First-principles data

Task: estimate the HSE06 result for a two-dimensional structure of MnFeBr4.
Answer: net moment 1.50 μB per atom

Q: What does PBE0 give for NiAs-type MnSe (space group P6_3/mmc, no. 194) ((0001)-plane biaxial strain: -1%)?
A: The net moment is 0.00 μB per atom.